Computed values

InSnAu4Sb2Bi4 (Pm, No. 6) by optB88-vdW (remark: doubtful: it includes the strain energy of another functional's geometry) → formation energy 0.0 eV per atom
V3Cr5 (Cmmm, No. 65), neutral v_{Cr} center (site 1 of 3), 32-atom cell, V-rich by N12 (remark: doubtful: it includes the strain energy of another functional's geometry) → E_form 4.0 eV
FrTlCl3 (Fm-3m, No. 225), (1 1 0) slab, 15.6 Å film by HISS → calculated energy gap 2.6 eV
ZrRu3C (Pm-3m, No. 221), Ti_{Zr} center, 1 in 8 by r2SCAN → lattice parameter a 4.063 angstrom, average bond length at the dopant site (12 nearest neighbors) 2.838 angstrom, relative change in volume per atom -0.652 %
Ca2YAu3 (Cmmm, No. 65), neutral Y_{Ca} center, 24-atom cell, from the pure elements by MS-B86bl (remark: doubtful: it includes the strain energy of another functional's geometry) → E_form -0.5 eV
HfZrVN3 (Imm2, No. 44), (0 1 0) slab, 8.9 Å film by r2SCAN (remark: doubtful) → spin polarization near E_F 0.06 %
TiV3 (Fm-3m), neutral V-on-Ti antisite, 32-atom cell by r2SCAN → DOS near E_F (about ±0.4 eV) 1.695 states/eV per atom
YIr2Si2 (P4/nmm) by PBEsol → DOS near E_F (about ±0.4 eV) 0.475 states/eV per atom
NaAuPbSe2 (P2/c) by HSE06 → atomic volume 28 Å^3/atom
ScAl2GaO6 (R3) by LDA → atomic volume 9 Å^3/atom
Y2AuZn3Ga4 (C222), Ge substituting for Ga (site 1 of 3), 1 in 12 by r2SCAN → lattice parameter a 5.880 angstrom, b-axis length 5.883 angstrom, unit-cell edge length c 10.61 angstrom, average bond length at the dopant site (4 nearest neighbors) 2.546 angstrom, relative change in volume per atom 0.265 %
KSrRhH6 (F-43m, No. 216) by r2SCAN → electron effective mass m* 0.60 m_0
La2Pd2Bi (P4/mbm, No. 127), neutral V_{La} center, 30-atom cell by mBEEF → DOS near E_F (about ±0.4 eV) 0.581 states/eV per atom
VRu3Si2 (P4/mmm, No. 123), neutral Ru_{Si} center, 24-atom cell, from the pure elements by r²SCAN+rVV10 (remark: doubtful: it includes the strain energy of another functional's geometry) → E_form 2.7 eV
ScPt7 (Fm-3m, No. 225), neutral V_{Pt} center (next to 12 Pt), 32-atom cell by LDA → DOS near E_F (about ±0.4 eV) 1.046 states/eV per atom
Mg4ZrTiO8 (P-1, No. 2) by MACE-MPA-0 (machine-learned potential) → shear sound speed (polycrystalline) 4.273 km/s, Debye temperature from elastic wave velocities 607.6 K
MgMn2Cl6 (C2/m, No. 12), two-dimensional (2D) nanosheet, 1 layer by HISS (remark: not the ground state) → ionization potential 8.5 eV
Pb3Cu2In2 (P2/m, No. 10) by BEEF-vdW → DOS near E_F (about ±0.4 eV) 0.399 states/eV per atom
Sn4S6SeTe (P3m1, No. 156), neutral V_{S} center (site 5 of 6), 36-atom cell by mBEEF → DOS near E_F (about ±0.4 eV) 0.150 states/eV per atom
Y3Ru2Al9 (Immm, No. 71) by optB86b-vdW → DOS near E_F (about ±0.4 eV) 0.414 states/eV per atom
HoCd2 (P6/mmm) by r2SCAN → DOS near E_F (about ±0.2 eV) 1.746 states/eV per atom, avg. Fermi velocity v_F 2.027 10⁵ m/s, spin polarization near E_F -64.76 %, highest spin magnetic moment among all atomic sites 3.801 μB
SrPdP (P-6m2, No. 187), (11-20) slab, 10.2 Å film by BLYP → work function φ 2.8 eV
Hf4Cu4Ge2Si2BiSb3 (Fmm2, No. 42) by r2SCAN → formation energy -0.3 eV per atom
Ta2Mo2CN3 (P3m1, No. 156), neutral Ta_{Mo} center (next to 3 C and 3 N), 32-atom cell by r2SCAN (remark: doubtful: the cells may differ in a second way, such as a distortion that only some of them made, so their differences needn't come from the stated change) → maximum atomic displacement in the host lattice 0.115 angstrom
Zr2S3 (C2/m), neutral Zr vacancy (site 3 of 3), 30-atom cell by optB88-vdW → DOS near E_F (about ±0.4 eV) 0.346 states/eV per atom
ZrNbCN (P3m1, No. 156), neutral N_{i} center, 36-atom cell by PBEsol → DOS near E_F (about ±0.4 eV) 0.250 states/eV per atom
Mn2CoAl (F-43m), Pd substituting for Co, 1 in 8 by r²SCAN+rVV10 (remark: doubtful: the run may have ended in a false, metastable or unconverged electronic or spin state) → substitution energy E_sub -0.7 eV
Ba3Ti2SnO9 (P-3m1, No. 164) by HSE06 → calculated widest DOS gap near the Fermi level E_F 4.029 eV, calculated HOMO-LUMO gap 4.029 eV
CdHg3Zn4S8 (P3m1, No. 156), Ga_{Zn} center (site 2 of 4), 1 in 12 by r2SCAN → lattice parameter a 3.988 angstrom, unit-cell edge length c 26.50 angstrom, average bond length at the dopant site (4 nearest neighbors) 2.373 angstrom, relative change in volume per atom 1.128 %
NbVO5 (Pmn21), Hf substituting for Nb, 12.5% Hf by r²SCAN+rVV10 → calculated widest DOS gap near the Fermi level E_F 1.955 eV, calculated HOMO-LUMO gap 0.000 eV
In2VO5 (Cmcm, No. 63), (0 0 1) slab, 5.1 Å film by HSE06 → highest spin magnetic moment among all atomic sites 0.769 μB
W6Co3NiAl6 (P-6, No. 174) by SOGGA → calculated energy gap 0.0 eV